Calculated properties

A15 Mo3Sn | GGA-PBEsol | mass density 10.41 g/cm3 | ΔE vs. competing phases 33 meV atom⁻¹ | electronic density of states at the Fermi level N(EF) 0.57 per eV per atom